First-principles data

P2 W1 (Immm, No. 71), on the lattice of TaP2; DFT (PBEsol); density of electronic states g(E) within roughly 0.2 eV on either side of the Fermi level 0.534 states/eV per atom; intraband plasma frequency ω_p (isotropic average) 3.739 eV; (ρλ)_avg over directions 15.40 10⁻¹⁶ Ω m²